DFT results

When trigonal Gd$_{2}$PI$_{2}$ [P$\bar{3}$m1, #164] (orbitals: Gd I P) is calculated with r2SCAN+rVV10, the monolayer P(p) PDOS fraction at E$_{F}$ is 3 %.